{"compound": "BN", "space_group": "F-43m", "system": "Mn on B's site, net spin 2 μB at charge +2 and 1 μB at charge +1", "method": "DD-r2SCAN", "ΔQ (+2/+1) [amu^½ Å]": 0.39, "ΔR_max between charge states +2 and +1 [angstrom]": 0.03}
{"compound": "GaN", "system": "gallium-site lithium neighboring gallium-site boron (Li_{Ga}–B_{Ga}), net spin 1 μB at charge -1 and 0 μB at charge -2", "method": "HSE06", "ΔQ (-1/-2) [amu^½ Å]": 1.71, "ΔR_max between charge states -1 and -2 [angstrom]": 0.25}
{"compound": "O vacancy near the interface of ZrO2/SiO2 on Si(001)", "system": "0.4 Å into the amorphous SiO2 from interface 3, the second interface of SiO2 with ZrO2, at a site bonded to 1 Si + 2 Zr", "method": "HSE06", "remark": "one site in one model; one charge is only metastable; not converged with the cell's size; this method missed its lab check; includes rebonding", "ΔQ (+1/0) [amu^½ Å]": 12.9}
{"compound": "monoclinic HfO2", "system": "missing oxygen atom neighboring hafnium-site calcium (v_{O}–Ca_{Hf}), on the O site with 3 Hf neighbours at a mean 2.08 Å, net spin 1 μB at charge +1 and 0 μB at charge 0", "method": "HISS", "remark": "one charge is never the lowest (negative U)", "ΔQ (+1/0) [amu^½ Å]": 3.31, "ΔR_max between charge states +1 and 0 [angstrom]": 0.23}